First-principles data

According to hybrid DFT (HSE06), Mg₂TeO₅ in No. 15 has a theoretical band gap E_g of 4.40 eV.

At the DFT-PBE level, niobium nickel antimonide (Nb₃Ni₅Sb₅) in No. 119 shows a ρ_calc of 7.45 g/cm³, an energy above the convex hull of competing phases of 116 meV per atom, a cohesive energy of the solid of 4.67 eV per atom and a density of states at the Fermi level of 0.83 per eV per atom.

According to r²SCAN+rVV10, RbAuHfTe3 in P21/m has a ρ_calc of 7.48 g/cm³ and a cohesive energy of the solid of 4.01 eV per atom.

At the hybrid DFT (HSE06) level, AsIO₆ in No. 148 shows a theoretical smallest direct gap of 2.91 eV.

At the DFT (r2SCAN) level, vanadium osmium silicide (V₃Os₄Si) in No. 229 shows an atomic volume of 13.4 A^3/atom.

At the hybrid DFT (HSE06) level, Hf3GeO8 in P-43m shows a net magnetization of 0.00 μB/atom.

According to DFT (r2SCAN), silver(III) oxide (Ag₂O₃) in No. 43 has a ρ_calc of 7.00 g/cm³, an energy above the convex hull of competing phases of 86 meV per atom and a cohesive energy of the solid of 2.90 eV per atom. Experimentally, it has a density of 7.084 g/cm³.

At the r²SCAN+rVV10 level, antimony trifluoride (SbF₃) in No. 12 shows a ρ_calc of 3.88 g/cm³, an energy above the convex hull of competing phases of 118 meV per atom and a cohesive energy of the solid of 3.76 eV per atom. Measurements on SbF3 (Ama2) find a cohesive energy of 352 kcal/mol (298 K). Measurements on SbF3 (orthorhombic, Ama2) find a density of 4.379 g/cm³ (294 K).